Calculated properties

crystal & symmetry & case & functional & remark & net spin on the atom (in its Voronoi cell) [electrons] \\
\hline
polar orthorhombic HfO$_2$ & Pca2$_1$ & (Ti$_{\mathrm{Hf}}$–Zr$_{\mathrm{Hf}}$) defect complex, charge -2, spin 1, about C1 symmetry, nucleus: Ti with 7 O at 2.15 to 2.40 Å, part of the defect and with the most spin & r2SCAN on HSE06 geometries & the electron may be partly the host's own & 1.570 \\